Compound	Case	Theory	Intra-adsorbate Ni–N bond length [Å]	Intra-adsorbate N–O bond length [Å]
NiCp(NO) adsorbed on Si-terminated NiSi2(111) precovered with 5.2 CH3 per nm²	1.15 nm² cell	rev-vdW-DF2	1.85	1.51